SnGeI4 (P2/m) | hybrid DFT (HSE06) | computed band gap 2.3 eV